Computed values

formula & system & method & remark & work function of the bare surface [eV] \\
\hline
bare Al(111) & ordered monolayer of the thiol C12H10S (R-SH → RS* + ½ H2, R = biphenyl-4-yl), 4.84 molecules per nm², 2 per cell & rev-vdW-DF2 & not checked against measurements & 4.24 \\